| Formula | Symmetry | System | Theory | Einstein frequency along the stiffest axis (all other atoms fixed) [cm⁻¹] |
|---|---|---|---|---|
| 4H-silicon carbide | P63mc, No. 186 | substitutional sulfur impurity at the carbon site next to a substitutional titanium impurity at the silicon site, 4H polytype, charge +2, C3v symmetry, atom: the defect's S, with 3 Si and 1 Ti as neighbours | RPBE at r2SCAN's lattice | 395 |